First-principles data

Formula; Space group; Case; Method; Remark; Maximum zone-center phonon frequency (no LO-TO splitting) [cm^-1]
rhombohedral As2In3; R-3m; at the lattice parameters of Sc3As2; DFT-HSE06; without LO-TO splitting; 162